Simulation summary

## ordered Zr0.5Ti0.5V2 (F-43m)
HSE06 results
calculated Eg: 0.00 eV

## SrCaAu2 (Fm-3m)
HSE06 results
calculated Eg: 0.00 eV

## TiTaNi2Al4 (Pmm2), -3% uniaxial strain along [001], other dimensions held
HSE03+SOC results
calculated Eg: 0.00 eV

## ordered Ba0.25Sr0.25Ca0.5I2 (Immm)
HSE12+SOC results
calculated Eg: 4.64 eV

## Ru2PtCuAl4 (C222)
r2SCAN+SOC results
calculated Eg: 0.00 eV

## Ni2Ta4S7O5 (Amm2)
optB88-vdW results
calculated Eg: 0.00 eV

## rock-salt GaTe (Fm-3m), +6.75% shear strain between [001] and [110]
HSE06 results
calculated Eg: 0.00 eV
experiment: unstrained GaTe (layered, C2/m): band gap 1.8 eV (0 K)

## ordered K0.75Rb0.25Cl (Cmmm)
HSE06 results
calculated Eg: 6.33 eV